Calculated properties

Q: What does r2SCAN meta-GGA give for an O atom (bonded to 1 In and 3 Ga; 3.86 Å from the defect) at an O vacancy holding two H (charge 0; as two H on metals; the missing O was bonded to 2 In and 1 Ga; nearest metals Ga at 1.9 Å, Ga at 2.7 Å, In at 2.9 Å, Ga at 3.2 Å and In at 3.3 Å) in a-InGaO (In:Ga = 1:2) (remark: not checked against measurements; a learned potential made the glass; with the core hole its sign may differ)?
A: The initial-state ΔBE(O 1s) vs. the O mean in the defect-free film is 0.30 eV and the O 1s binding energy shift in the initial-state approximation, relative to the same atom without the defect is 0.05 eV.

Q: What does r2SCAN meta-GGA give for an O atom (bonded to 1 In and 2 Ga; 3.39 Å from the defect) at interstitial H (charge -1; as H on metal; nearest metals In at 1.7 Å, Ga at 2.5 Å, Ga at 3.1 Å, Ga at 3.1 Å and In at 3.2 Å) in amorphous oxide with a metal composition of In:Ga:Zn = 1:2:1 (remark: not checked against measurements; a learned potential made the glass; usually not the lowest form at this charge; without the cell's charged background, about 0.2 eV higher per unit of positive charge; with the core hole its sign may differ)?
A: The initial-state ΔBE(O 1s) vs. the O mean in the defect-free film is 0.54 eV and the O 1s binding energy shift in the initial-state approximation, relative to the same atom without the defect is -0.03 eV.

Q: What does r2SCAN meta-GGA give for an O atom (bonded to 2 Ga and 1 Zn; 3.07 Å from the defect) at interstitial H (charge -1; as a hydroxyl; nearest metals Ga at 2.5 Å, Ga at 2.5 Å, Ga at 2.5 Å, Zn at 2.6 Å and Ga at 3.2 Å) in a-GaZnO (Ga:Zn = 5:1) (remark: not checked against measurements; a learned potential made the glass; metals trap two of the electrons; without the cell's charged background, about 0.2 eV higher per unit of positive charge; with the core hole its sign may differ)?
A: The initial-state ΔBE(O 1s) vs. the O mean in the defect-free film is -0.75 eV and the O 1s binding energy shift in the initial-state approximation, relative to the same atom without the defect is -0.21 eV.

Task: estimate the r2SCAN meta-GGA result for an O atom (bonded to 1 Ga and 3 Zn; 2.81 Å from the defect) at an O vacancy with one H 2.9 Å away (charge -1; as H on metal; the missing O was bonded to 1 Ga and 3 Zn; the metals nearest to the vacant site are Zn at 1.7 Å, Ga at 1.7 Å, Zn at 1.7 Å, Zn at 2.6 Å and Zn at 2.9 Å) in amorphous oxide with a metal composition of In:Ga:Zn = 1:3:6 (remark: not checked against measurements; a learned potential made the glass; metals trap two of the electrons, and in HSE06 such forms are almost never as stable as charge +1; without the cell's charged background, about 0.2 eV higher per unit of positive charge; with the core hole its sign may differ).
Answer: initial-state ΔBE(O 1s) vs. the O mean in the defect-free film 0.02 eV and O 1s binding energy shift in the initial-state approximation, relative to the same atom without the defect -0.05 eV

Task: estimate the r2SCAN meta-GGA result for an O atom (bonded to 1 In, 2 Ga and 1 Zn; 3.97 Å from the defect) at interstitial H (charge +1; as a hydroxyl; nearest metals In at 2.5 Å, Zn at 2.5 Å, In at 2.6 Å, In at 2.8 Å and In at 3.0 Å) in amorphous oxide with a metal composition of In:Ga:Zn = 4:1:1 (remark: not checked against measurements; a learned potential made the glass; without the cell's charged background, about 0.2 eV higher per unit of positive charge; with the core hole its sign may differ).
Answer: initial-state ΔBE(O 1s) vs. the O mean in the defect-free film 0.07 eV and O 1s binding energy shift in the initial-state approximation, relative to the same atom without the defect 0.11 eV

Q: What does r2SCAN meta-GGA give for an O atom (bonded to 2 Ga and 2 Zn; 3.15 Å from the defect) at interstitial H (charge -1; as a hydroxyl; nearest metals In at 2.6 Å, Ga at 2.6 Å, In at 2.7 Å, Ga at 2.8 Å and In at 2.8 Å) in amorphous oxide with a metal composition of In:Ga:Zn = 2:3:1 (remark: not checked against measurements; a learned potential made the glass; metals trap two of the electrons, and in HSE06 such forms are almost never as stable as charge +1; includes a lasting rearrangement of the glass; without the cell's charged background, about 0.2 eV higher per unit of positive charge; with the core hole its sign may differ)?
A: The initial-state ΔBE(O 1s) vs. the O mean in the defect-free film is 0.34 eV and the O 1s binding energy shift in the initial-state approximation, relative to the same atom without the defect is -0.32 eV.

Q: What does r2SCAN meta-GGA give for an O atom (bonded to 3 Ga; 3.93 Å from the defect) at an O vacancy holding one H (charge -1; as H on metal; the missing O was bonded to 1 Ga and 2 Zn; nearest metals Zn at 1.2 Å, Zn at 1.8 Å, Ga at 1.9 Å, Zn at 3.3 Å and Ga at 3.8 Å) in low-density amorphous InGaZnO<sub>4</sub> (5.53 g/cm³) (remark: not checked against measurements; a learned potential made the glass; it may ionize in a larger cell; metals trap two of the electrons, and in HSE06 such forms are almost never as stable as charge +1; without the cell's charged background, about 0.2 eV higher per unit of positive charge; with the core hole its sign may differ)?
A: The initial-state ΔBE(O 1s) vs. the O mean in the defect-free film is -0.16 eV and the O 1s binding energy shift in the initial-state approximation, relative to the same atom without the defect is -0.01 eV.

Task: estimate the r2SCAN meta-GGA result for an O atom (bonded to 1 Ga and 3 Zn; 3.37 Å from the defect) at interstitial H (charge +1; as a hydroxyl; nearest metals Ga at 2.2 Å, Ga at 2.4 Å, Zn at 2.5 Å, Zn at 2.7 Å and Zn at 2.9 Å) in a-GaZnO (Ga:Zn = 1:2) (remark: not checked against measurements; a learned potential made the glass; without the cell's charged background, about 0.2 eV higher per unit of positive charge; with the core hole its sign may differ).
Answer: initial-state ΔBE(O 1s) vs. the O mean in the defect-free film 0.36 eV and O 1s binding energy shift in the initial-state approximation, relative to the same atom without the defect 0.09 eV

Q: What does r2SCAN meta-GGA give for an O atom (bonded to 1 Ga and 3 Zn; 2.71 Å from the defect) at interstitial H (charge +1; as a hydroxyl; nearest metals Zn at 2.4 Å, Zn at 2.5 Å, Zn at 2.6 Å, Zn at 2.6 Å and Ga at 2.8 Å) in a-GaZnO (Ga:Zn = 1:5) (remark: not checked against measurements; a learned potential made the glass; without the cell's charged background, about 0.2 eV higher per unit of positive charge; with the core hole its sign may differ)?
A: The initial-state ΔBE(O 1s) vs. the O mean in the defect-free film is 0.25 eV and the O 1s binding energy shift in the initial-state approximation, relative to the same atom without the defect is 0.12 eV.

Task: estimate the r2SCAN meta-GGA result for an O atom (bonded to 2 In and 2 Ga; 2.72 Å from the defect) at an O vacancy (charge +2; the missing O was bonded to 3 In; nearest metals In at 2.7 Å, In at 2.7 Å, Ga at 2.8 Å, In at 2.9 Å and In at 3.2 Å) in a-InGaO (In:Ga = 1:1) (remark: not checked against measurements; a learned potential made the glass; without the cell's charged background, about 0.2 eV higher per unit of positive charge; with the core hole its sign may differ).
Answer: initial-state ΔBE(O 1s) vs. the O mean in the defect-free film 0.23 eV and O 1s binding energy shift in the initial-state approximation, relative to the same atom without the defect 0.32 eV

Task: estimate the r2SCAN meta-GGA result for an O atom (bonded to 2 In and 1 Ga; 2.62 Å from the defect) at interstitial H (charge -1; as a hydroxyl; nearest metals Ga at 2.3 Å, In at 2.4 Å, Ga at 2.6 Å, In at 2.6 Å and In at 3.4 Å) in amorphous In-Ga oxide (In:Ga = 3:1) (remark: not checked against measurements; a learned potential made the glass; it may ionize in a larger cell; metals trap two of the electrons, and in HSE06 such forms are almost never as stable as charge +1; without the cell's charged background, about 0.2 eV higher per unit of positive charge; with the core hole its sign may differ).
Answer: initial-state ΔBE(O 1s) vs. the O mean in the defect-free film 0.14 eV and O 1s binding energy shift in the initial-state approximation, relative to the same atom without the defect 0.00 eV

Task: estimate the r2SCAN meta-GGA result for an O atom (bonded to 1 In and 3 Zn; 2.94 Å from the defect) at an O vacancy holding one H (charge +1; as H on metal; the missing O was bonded to 2 In and 2 Zn; nearest metals In at 1.8 Å, In at 2.1 Å, Zn at 2.4 Å, Zn at 2.7 Å and Zn at 2.9 Å) in amorphous oxide with a metal composition of In:Ga:Zn = 5:1:6 (remark: not checked against measurements; a learned potential made the glass; includes a lasting rearrangement of the glass; without the cell's charged background, about 0.2 eV higher per unit of positive charge; with the core hole its sign may differ).
Answer: initial-state ΔBE(O 1s) vs. the O mean in the defect-free film 0.17 eV and O 1s binding energy shift in the initial-state approximation, relative to the same atom without the defect 0.17 eV